First-principles data

According to r2SCAN, HgRhF$_{6}$ (R$\bar{3}$, rhombohedral) has a formation energy from the elements of -1.68 eV atom⁻¹.
At the HSE06 level, MoSi2-type Au$_{2}$Al (I4/mmm, tetragonal) (+3% (110) biaxial strain, out-of-plane dimension fixed) shows a calculated bandgap energy of 0.00 eV. Measurements on unstrained Au2Al (phase not stated) find a band gap of 0 eV (metallic, no gap).